a 5-layer stack of H-MoTe2 in AbA BcB AbA BcB AbA stacking (stacking listed bottom to top, anions in uppercase) was studied in r²SCAN+rVV10 (remark: not checked against measurements), where its per-interface interlayer cohesive energy equals 21.64 meV Å⁻², its dipole potential step (upper vacuum relative to lower vacuum) equals 0.0 mV and its P_2D (out of plane, positive upward) equals 0.000 pC/m. a 4-layer stack of GaSe in AbbA BccB CaaC AbbA stacking (stacking listed bottom to top, anions in uppercase) was studied in r²SCAN+rVV10 (remark: not checked against measurements), where its per-interface interlayer cohesive energy equals 15.01 meV Å⁻², its dipole potential step (upper vacuum relative to lower vacuum) equals -52.9 mV and its P_2D (out of plane, positive upward) equals -0.468 pC/m. Within r²SCAN+rVV10, a 6-layer stack of WSe2 in AbA BcB CaC AbA BcB CaC stacking (sites lettered from the bottom, anions in capitals) (remark: not checked against measurements) is found to have a per-interface interlayer cohesive energy of 21.93 meV Å⁻². Within LDA, a bilayer of PtSSe (S-Pt-Se from the bottom) on H-MoTe2 sliding from AbA BcA to AbA CaB stacking (sites labeled bottom to top, uppercase for anions and lowercase for cations, strained to the same lattice parameter) (remark: not checked against measurements; the LDA lacks long-range dispersion) is found to have an interlayer binding energy (in AbA BcA stacking) of 17.91 meV/Å².